Formula & System & Functional & Remark & Result \\
\hline
H$_3$PO$_4$-mediated splitting of the Al–O bond in the Al(OH)$_2$(H$_2$O)-OSi(OH)$_3$ cluster model of aluminum silicate in aqueous media & 1 M etchant, 3 extra explicit solvent waters, competing path to the lowest found, bond from metal to incoming group forms first & LC-ωPBE-D3(BJ)/SMD//B3LYP-D4 & this method missed its lab check; the metal has fewer neighbors than in many solids, so may react far more easily than its film; the metal may hold too few waters; ωB97M-V's barriers on metals are below measured ones; forms with a further bridge, which can be much lower, were left out & largest free energy barrier at 25 °C measured from the reactants or any preceding minimum 46.9 kJ/mol \\
Si-O bond-breaking step in wet etching of SiO$_2$ (modeled by the Si(OH)$_2$F-OSi(OH)$_3$ cluster) by liquid water & etchant at 1 mol/L, no additional explicit waters, associative path & ωB97M-V/C-PCM//B3LYP-D4 & this method missed its lab check & largest free energy barrier at 25 °C measured from the reactants or any preceding minimum 131.4 kJ/mol; log₁₀(k$_{TST}$/s⁻¹) per bond (pure H₂O, 25 °C) -10.2 \\
aqueous-phase silicon–nitrogen bond scission by two HF in silicon nitride modeled as the Si(NHSiH$_3$)(OH)$_2$-NHSiH$_3$ cluster & associative mechanism, not the lowest pathway located, 3 additional explicit waters, preformed etchant complex at 1 mol/L & LC-ωPBE-D3(BJ)/SMD//B3LYP-D4 & this method missed its lab check; ωB97M-V's Si-N barriers are far below those from measured etch rates & largest free energy barrier at 25 °C measured from the reactants or any preceding minimum 50.3 kJ/mol \\
cleavage of the Si–O bond by H$_3$PO$_4$ in water for the Si(OSiH$_3$)F$_2$-OSiH$_3$ cluster model of SiO$_2$ & etchant at 1 mol/L, no additional explicit waters, associative path & r2SCAN-D4/SMD//B3LYP-D4 & this method missed its lab check & largest free energy barrier at 25 °C measured from the reactants or any preceding minimum 55.0 kJ/mol; decadic logarithm of the Eyring–Polanyi rate per bond in s⁻¹ at 25 °C with etchant at 1 mol dm⁻³ 3.2 \\